First-principles data

| compound | system | theory | remark | smallest bond length d(Si–Ni) [Å] | maximum bond distance r<sub>max</sub>(Si–Ni) [Å] | silicon–silicon bond length [Å] | d(Si–Cl_ads) [Å] |
|---|---|---|---|---|---|---|---|
| pristine NiSi(010) in the Pnma setting with b as the smallest lattice parameter | surface Si atom (bonded to 4 Ni and Si, and to Cl of the adsorbate; level with the adsorbate-free surface's top heavy atom; one of 2 alike) beside intact adsorbed InCl3, areal coverage of 0.89 per square nanometer | r²SCAN+rVV10 | the thin slab distorts; the surface is metastable, as it has a lower form; partly dissociated, with a bond stretched by over 18%; at best metastable, as a reacted form is lower | 2.25 | 2.42 | 2.51 | 2.16 |